According to r²SCAN, BaSc2S4 (Cmcm) has an enthalpy of formation of -2.28 eV atom⁻¹.
At the r²SCAN level, Cs3RbCd2F9 (P-3m1) shows a Cs 5p orbital occupancy per atom of 6.0, a DOS-weighted average of E − EF over occupied Cs 5p states of -5.35 eV, a Rb 4p orbital occupancy per atom of 5.9, a DOS-weighted average of E − EF over occupied Rb 4p states of -7.32 eV, a Cd 4d orbital occupancy per atom of 9.8 and a DOS-weighted average of E − EF over occupied Cd 4d states of -5.50 eV.
At the r²SCAN level, FrAuTl2 (Cmcm) shows a bare intraband plasma frequency ħω_p of 3.61 eV, an unscreened plasma energy (minimum over polarisation directions) of 2.08 eV, a lowest-energy plasmon of 6.28 eV, an αs (opaque sample) of 52 %, a visible light transmission (VLT) through a 10 nm film of 35 % and a spectral width of the hyperbolic regime of 0.00 eV.
According to r²SCAN, Ca6MgZn (I4/mmm) has a bare intraband plasma frequency ħω_p of 4.13 eV, an unscreened plasma energy (minimum over polarisation directions) of 4.04 eV, a lowest-energy plasmon of 9.28 eV, a plasmonic FOM (−Re ε/Im ε) at 633 nm of 1.9, an αs (opaque sample) of 27 % and a visible light transmission (VLT) through a 10 nm film of 60 %.
According to r2SCAN+U, CaNiF4 (C2/c) has an elastic stiffness constant C11 of 151 GPa, an elastic stiffness constant C12 of 42.8 GPa, an elastic stiffness constant C13 of 70.0 GPa, an elastic stiffness constant C22 of 123 GPa, an elastic stiffness constant C23 of 65.6 GPa and an elastic stiffness constant C33 of 158 GPa.
At the r²SCAN level, Sc4Ni2RhIn (R-3m) shows a G-modulus of 43.9 GPa, a Young's modulus of 116 GPa, a Poisson's ratio ν of 0.32, a density of 6.07 g/cc, a B of 107 GPa and a universal anisotropy factor AU of 0.11.
According to r2SCAN+U, BaSrCu2O4 (P4/mmm) has a Vzz(Ba) of -21.5 ×10²¹ V/m², a ηQ(Ba) of 0.00, a Ba quadrupolar coupling magnitude of 123 MHz, a highest pure quadrupole resonance frequency of barium of 61.4 MHz, a Vzz(Sr) of -5.82 ×10²¹ V/m² and a ηQ(Sr) of 0.00.
According to r²SCAN, Ba3Cu2O5 (Immm) has a mean-field transition temperature TMF of 401 K, a Weiss temperature of -305 K, an energy span of the magnon dispersion of 396 meV and a maximum magnon velocity of 250 km s⁻¹.
According to r2SCAN+rVV10, CsNa2PSe4 (I-42m) has a Na quadrupolar coupling magnitude of 2.73 MHz, a highest pure quadrupole resonance frequency of sodium of 1.36 MHz, a Vzz(P) of 0.152 ×10²¹ V/m², a ηQ(P) of 0.00, a Vzz(Se) of 48.4 ×10²¹ V/m² and a ηQ(Se) of 0.06.
According to r2SCAN+rVV10, Rb3CuCl4 (Pmn2_1) has a Rb 4p orbital occupancy per atom of 6.0, a Rb 4p-band center vs. VBM (occupied states) of -10.65 eV, a Cu 3d orbital occupancy per atom of 9.8, a Cu 3d-band center vs. VBM (occupied states) of -0.68 eV, a Cl 3p orbital occupancy per atom of 5.8 and a Cl 3p-band center vs. VBM (occupied states) of -3.04 eV.
According to r²SCAN, BaNi5InP2 (P4/mmm) has an imaginary part of the dielectric constant due to interband transitions at 0.5 eV of 42, an imaginary part of the dielectric constant due to interband transitions at 0.75 eV of 25, an imaginary part of the dielectric constant due to interband transitions at 1 eV of 23, an imaginary part of the dielectric constant due to interband transitions at 1.25 eV of 16, an imaginary part of the dielectric constant due to interband transitions at 1.5 eV of 14 and an imaginary part of the dielectric constant due to interband transitions at 2 eV of 13.
According to r²SCAN, ZrPd2Cd (Fm-3m) has an imaginary part of the dielectric constant due to interband transitions at 0.5 eV of 97, an imaginary part of the dielectric constant due to interband transitions at 0.75 eV of 55, an imaginary part of the dielectric constant due to interband transitions at 1 eV of 14, an imaginary part of the dielectric constant due to interband transitions at 1.25 eV of 6.4, an imaginary part of the dielectric constant due to interband transitions at 1.5 eV of 4.9 and an imaginary part of the dielectric constant due to interband transitions at 2 eV of 9.0.
According to r²SCAN, FeRhPt2 (P4/mmm) has a shortest Fe–Pt distance of 2.68 Å and a Rh–Rh nearest-neighbor distance of 2.71 Å.
According to r²SCAN, Ag2MnGaS4 (I-4) has a partial DOS of Ag 4d states at EF per eV and Ag atom of 0.29, a partial DOS of Mn 3d states at EF per eV and Mn atom of 0.54, a partial DOS of Ga 4s states at EF per eV and Ga atom of 0.005, a partial DOS of Ga 4p states at EF per eV and Ga atom of 0.024 and a partial DOS of S 3p states at EF per eV and S atom of 0.55.
According to r2SCAN+rVV10, CsAgLaCl5 (C2/c) has a valence-band separation Ev1 − Ev2 of 0.04 eV.
At the HSE level, C12H9CoO4 (C2/c) shows a theoretical Eg^dir of 4.10 eV and a theoretical band gap in the presence of spin-orbit coupling of 4.09 eV.